Calculated properties

Q: What does r2SCAN give for an O atom (bonded to 1 In and 2 Zn; 3.04 Å from the defect) at an O vacancy (charge +2; the missing O was bonded to 1 Ga and 3 Zn; nearest metals Zn at 2.2 Å, Zn at 2.4 Å, Ga at 2.7 Å, Zn at 2.9 Å and In at 3.5 Å) in amorphous In-Ga-Zn oxide (In:Ga:Zn = 1:2:1) (remark: not checked against measurements; a learned potential made the glass; without the cell's charged background, about 0.2 eV higher per unit of positive charge; with the core hole its sign may differ)?
A: The O 1s binding energy shift in the initial-state approximation, relative to the O mean in the pristine film is -0.38 eV and the defect-induced initial-state shift in the O 1s binding energy of the same atom is 0.36 eV.

Q: What does r2SCAN give for the CsCl-type RuAl Σ3 (44-5)/(-2-27)[1-10] asymmetric tilt boundary (remark: not checked against measurements)?
A: The GB energy is 0.919 J/m² and the excess volume divided by interface area, δV is 0.19 Å.

Task: estimate the rev-vdW-DF2 on r2SCAN+rVV10 geometries result for the reaction B-O + HF → B-F + H-O of one molecule with one B-O bond in borosilicate glass with four B to 15 Si (modelled as Si30B8O72) (at one 1.37 Å bond picked for a low transition state, with the attacked B bonded to 3 O, and the leaving O to 1 B and 1 Si at an angle of 124° to the bond) (remark: not checked against measurements; the glass is a bond-switching model).
Answer: reactant complex energy with respect to the isolated molecule and the empty glass -0.48 eV

Q: What does ωB97X-D3(BJ) give for gaseous WF4(OH)⁻ (triplet, anion of: tetrafluoro(hydroxo)tungsten) (remark: a ground state's spin is unsure)?
A: The ZPVE is 0.586 eV, the harmonic frequency of the softest vibrational mode is 98 cm-1 and the highest harmonic frequency ω_max is 3758 cm-1.

Q: What does r2SCAN+rVV10 give for oxygen-deficient antipolar Pbca Hf0.5Zr0.5O2 with cation fractions of 3.12% Y and 3.12% Ga compensated by vacancies at 1.56% of the oxygen positions (cell and ions relaxed to zero stress, single Hf15Zr15YGaO63 SQS cell) (remark: not checked against measurements)?
A: The shortest pseudocubic lattice parameter is 5.019 Å, the median of the three pseudocubic lattice parameters is 5.078 Å and the longest pseudocubic axis is 5.235 Å.

Task: estimate the r2SCAN+rVV10 result for the reaction Si-C + NH3 → Si-NH2 + H-C of one molecule with one Si-C bond in SiBCN glass (H atomic fraction 8%, model stoichiometry Si28B24N54C8H10) (TS at a single typical site (before reaction: bond length 1.81 Å, Si under attack with 2 N and 2 C neighbors, departing C with 2 B and 2 Si at 81°, 104° and 132° to the bond)) (remark: the glass is a bond-switching model; other bonds change too; the attacked bond doesn't fully break).
Answer: Bader charge on Si at the site of attack 2.97 e, QTAIM charge of the leaving C atom -2.39 e, partial charge (Bader) on the molecule's N -1.44 e and net Bader charge on the transferring H 0.25 e

Q: What does r2SCAN+rVV10//rev-vdW-DF2 give for the reaction 2 NH2* → NH3* + NH* on N/Ti-terminated TiN(100) (remark: not checked against measurements)?
A: The reaction energy E_rxn, non-interacting separate adsorbates is 0.51 eV.

Q: What does r2SCAN+rVV10 give for the reaction Si-O + HBr → Si-Br + H-O of one molecule with one Si-O bond in low-k organosilicate glass (SiCOH) with a 1:1 CH3:Si ratio (Si22C22O33H66 supercell) (pre-reaction complex at one representative 1.63 Å Si–O bond, attacked Si coordinated by 3 O and 1 C, leaving O by 2 Si, Si–O–Si angle 130°) (remark: the glass is a bond-switching model)?
A: The Bader charge on Si at the site of attack is 3.15 e, the QTAIM charge of the leaving O atom is -1.62 e, the partial charge (Bader) on the molecule's Br is -0.26 e and the net Bader charge on the transferring H is 0.24 e.

Task: estimate the rev-vdW-DF2 result for one Mo atom filling a monovacancy 3.0 Å beneath the Ru(10-10) surface.
Answer: vertical position of Mo above the clean surface's outermost atoms -2.99 Å, off-center displacement of Mo 0.02 Å, minimum Mo–Ru interatomic distance 2.65 Å, net Bader charge of Mo 0.78 e and maximum relaxation distance of any host atom 0.02 Å

Q: What does harmonic transition-state theory on RPBE//rev-vdW-DF2 give for the reaction SiHI* → SiI* + H* on Co/Si-terminated CoSi(100) (remark: a bond is so stretched that an adsorbate may be little more than its pieces)?
A: The log10 of the forward rate constant in s⁻¹ at 200 °C is 12.1, the log10 of the forward rate constant in s⁻¹ at 300 °C is 12.2 and the log10 of the forward rate constant in s⁻¹ at 400 °C is 12.3.

Q: What does r2SCAN give for a Ga atom (neighbours O at 1.84, 1.84, 1.90 and 1.93 Å; nearest metal In at 3.03 Å) in non-crystalline In-Ga oxide of metal composition In:Ga = 3:1 (no defects, quench #3) (remark: not checked against measurements; a learned potential made the glass)?
A: The Ga 1s binding energy shift in the initial-state approximation, relative to the Ga mean in the pristine film is 0.29 eV.

Q: What does HSE06 give for wurtzite-type ZnS with calcium substituted on 16.7% of the cation sites (0 GPa, Zn40Ca8S48 quasirandom supercell, single configuration, one polar domain) (remark: not checked against measurements; functionals disagree widely)?
A: The d33,f of a substrate-clamped film along the c axis is 6.68 pm/V.

Task: estimate the optB88-vdW//rev-vdW-DF2 result for NHNH(ads) on HfN(100) with Hf/N termination (remark: the same calculation in rev-vdW-DF2 missed its lab check; the program warned about an electronic state).
Answer: adsorption energy E_ads (negative = bound) -3.21 eV and ΔE_f [NH3(g)/H2(g) reference] -0.04 eV

Task: estimate the HSE06 on r2SCAN geometries result for an O atom (bonded to 1 In, 1 Ga and 1 Zn; 3.07 Å from the defect) at an O vacancy holding one H (charge -1; as H on metal; the missing O was bonded to 2 In and 2 Zn; nearest metals In at 1.5 Å, In at 2.1 Å, Zn at 2.5 Å, Zn at 2.6 Å and Ga at 3.9 Å) in amorphous InGaZnO4 of low density (5.24 g/cm³) (remark: such values missed their lab check; a learned potential made the glass; metals trap two of the electrons, and in HSE06 such forms are almost never as stable as charge +1).
Answer: ¹⁷O C_Q 5.55 MHz

Q: What does r2SCAN molecular dynamics give for a recoiling Si atom in silicon nitride (β-Si3N4 type, single 35.7 eV recoil event from a site 4-fold coordinated by N, 182-atom simulation cell at 0 K, initial velocity along [0.23 0.03 -0.26 1], 60° from head-on with a bonded atom, N lying 3.4 Å along the initial line of flight and 1.2 Å off it)?
A: The kinetic energy of the primary knock-on atom at 3.59 fs is 32.21 eV, the kinetic energy of the primary knock-on atom at 5.05 fs is 30.23 eV, the kinetic energy of the primary knock-on atom at 7.32 fs is 27.69 eV, the kinetic energy of the primary knock-on atom at 11.34 fs is 23.45 eV, the kinetic energy of the primary knock-on atom at 16.62 fs is 17.23 eV and the kinetic energy of the primary knock-on atom at 25.37 fs is 5.16 eV.

Q: What does optB86b-vdW on r2SCAN geometries give for dissolved Mg in tungsten carbide [P-6m2] (chemical-potential range limited by precipitation of the pure elements or by vacancies forming spontaneously, without other compounds as competing phases) (remark: not checked against measurements)?
A: The equilibrium E_a for interstitial diffusion from the ground-state site, W-rich is 7.54 eV and the equilibrium E_a for interstitial diffusion from the ground-state site, C-rich is 8.03 eV.

Task: estimate the LAK on r2SCAN geometries result for an In atom (neighbours O at 2.09, 2.12, 2.21, 2.23 and 2.26 Å; H at 2.04 Å; nearest metal Ga at 3.01 Å; 2.04 Å from the defect) at interstitial H (charge 0; as H on metal; nearest metals Zn at 1.8 Å, In at 2.0 Å, Zn at 3.1 Å, In at 3.1 Å and Zn at 3.1 Å) in amorphous oxide with a metal composition of In:Ga:Zn = 4:2:3 (remark: a learned potential made the glass; the structure isn't a minimum in HSE06; this form is never the stable one in HSE06).
Answer: s-channel spin population in the atom's projector augmented-wave sphere -0.001 electrons, n_p↑ − n_p↓ within the atomic PAW sphere 0.015 electrons and local d spin magnetization in the PAW sphere 0.015 electrons

Task: estimate the transition-state theory on optB88-vdW//r2SCAN+rVV10 result for the reaction Ge-H* + SiH3Me → Ge-SiH2Me* + H2 (SiH3Me = methylsilane) on H-terminated Si0.5Ge0.5(100)-(2×1) (one H per dimer atom) (surface cell area 1.22 nm², p = 10 Pa) (remark: r2SCAN+rVV10 missed its lab check on sticking probabilities; one random arrangement of the alloy).
Answer: log10(k/s⁻¹) from the adsorbed state at 250 °C -4.7

Q: What does harmonic transition-state theory on r2SCAN+rVV10//rev-vdW-DF2 give for the dissociation of adsorbed MoO2Cl2 into adsorbed MoOCl2 and O on H-precovered Mo(110) (10.7 H atoms per nm²) (periodic surface cell of 1.12 square nanometres) (remark: the same calculation in rev-vdW-DF2 missed its lab check on clean surfaces' barriers; the layer rearranges into a higher form than its reference, and a lower one may exist; it may split as it lands; may be too fast, as any rise to the separated fragments isn't counted)?
A: The log10 of the forward rate constant in s⁻¹ at 200 °C is 10.7, the log10 of the forward rate constant in s⁻¹ at 300 °C is 11.2 and the log10 of the forward rate constant in s⁻¹ at 400 °C is 11.5.

Q: What does r2SCAN+rVV10 give for a polar o-phase (Pca21) Hf0.5Zr0.5O2 (101) film with 8 layers of metal ions and vacuum on both sides (polarization along c, alternating Hf and Zr planes, 1 O replaced by NH per 37 Å² cell on each surface) (remark: not checked against measurements)?
A: The average metal–oxygen bond distance for O bonded to 2 cations at the negatively poled surface is 1.97 Å, the ⟨q_Bader⟩ of O bound to 2 cations at the P− face is -1.25 e, the average metal–oxygen bond distance for O bonded to 3 cations at the negatively poled surface is 2.14 Å, the ⟨q_Bader⟩ of O bound to 3 cations at the P− face is -1.32 e, the average M–OH distance for OH bridging 2 metal centers on the P− side is 2.23 Å and the average Bader charge of OH coordinated to 2 cations on the negatively polarized surface is -0.71 e.

Q: What does PBE0-D3(BJ)//ωB97X-D3(BJ) give for the gas-phase dissociative ionization e⁻ + Ta(OEt)4 → Ta(OEt)3 + OEt⁺ (rearranged) + 2 e⁻ (remark: not checked against measurements)?
A: The thermochemical onset at 0 K is 10.16 eV.

Q: What does rev-vdW-DF2 give for C2H4 on CH-precovered Ir(111) (7.8 CH/nm²) (periodic surface cell of 1.03 square nanometres)?
A: The net charge of the adsorbed species by Bader analysis is -0.19 e, the Δφ on adsorption is -0.09 eV and the harmonic ν_max of the adsorbate is 3028 cm-1.

Task: estimate the ωB97M-V//ωB97X-D3(BJ) result for the gas-phase dissociation ZrCl3(OEt)⁻ → ZrCl2(OEt) + Cl⁻ (remark: not checked against measurements).
Answer: ΔE_diss(0 K) 2.43 eV

Q: What does harmonic transition-state theory on rev-vdW-DF2 give for Al(N(CH3)2)F* → Al(N(CH3)2)* + F* on Al-terminated Al3Ta(110) (remark: this method missed its lab check on barriers)?
A: The log10 of the forward rate constant in s⁻¹ at 200 °C is 3.2, the log10 of the forward rate constant in s⁻¹ at 300 °C is 4.8, the log10 of the forward rate constant in s⁻¹ at 400 °C is 5.9 and the log10(k_rev/s⁻¹) at 300 °C, per site at unit coverages is 12.1.

Task: estimate the r2SCAN+rVV10 result for the etch step (*O)2SiF2 + FNO(g) → (*O)SiF3 + *ONO (FNO breaking the Si-O back bond; once the site has reacted with 1 HF) on single-silanol-terminated (101) surface of α-cristobalite SiO2 with a hydroxyl density of 4.9 nm⁻² (lateral cell size: 1.63 nm²).
Answer: zero-point energy correction to the barrier relative to the adsorbed reactant 0.00 eV, ZPE correction to the transition-state energy relative to the separated reactants 0.03 eV, zero-point energy term in the adsorption energy of the pre-reaction complex 0.03 eV and zero-point energy difference, product minus isolated reactants 0.05 eV

Q: What does PBE0-D3(BJ)//ωB97X-D3(BJ) give for the gas-phase dissociative electron attachment e⁻ + Si(NMe2)(OEt) → Si(NMe2) + OEt⁻ (remark: not checked against measurements)?
A: The thermochemical onset at 0 K is 2.85 eV.

Q: What does PBEsol give for pseudomorphic V on Cu(110) (remark: the same calculation in r2SCAN+rVV10 missed its lab check on wetting; a layer relaxed to another structure in this method)?
A: The energy change per atom on transferring metal from its unstrained bulk to monolayer 3 is 0.18 eV.

Task: estimate the RPBE on rescaled r2SCAN geometries result for interstitial F in TiSi2 [Fddd] (under 1 bar each of HF and H2, if no compound forms) (remark: not checked against measurements).
Answer: base-10 logarithm of the solid solubility of fluorine at 100 °C in atoms per matrix atom -44.9, base-10 logarithm of the solid solubility of fluorine at 400 °C in atoms per matrix atom -26.8 and base-10 logarithm of the solid solubility of fluorine at 800 °C in atoms per matrix atom -18.3

Task: estimate the RPBE//rev-vdW-DF2 result for CH3C(CH2)CH3(ads) → CH3C(CH)CH3(ads) + H(ads) on the W(110) surface (remark: not checked against measurements).
Answer: reaction energy E_rxn, non-interacting separate adsorbates -0.48 eV

Q: What does B2GP-PLYP-D3(BJ)//ωB97X-D3(BJ) give for the gas-phase dissociation AlMe(iPr) → AlMe + iPr (remark: not checked against measurements)?
A: The bond dissociation energy (BDE) at 0 K is 1.42 eV.

Q: What does r2SCAN+SOC give for Ge3IrLa [I4mm] (r2SCAN-relaxed structure)?
A: The Fermi velocity averaged over the Fermi surface is 6.26 ×10⁵ m/s.

Task: estimate the rev-vdW-DF2//r2SCAN+rVV10 result for H-covered Ge(100) at 9.4 H atoms/nm², starting from the clean p(2×2) buckled-dimer surface (in-plane supercell area: 1.28 nm2) (remark: a rebuilt layer, which a real surface needn't reach; r2SCAN+rVV10 missed its lab check on level shifts).
Answer: surface-modification-induced change in vacuum level relative to the electrostatic potential at the slab center -0.06 eV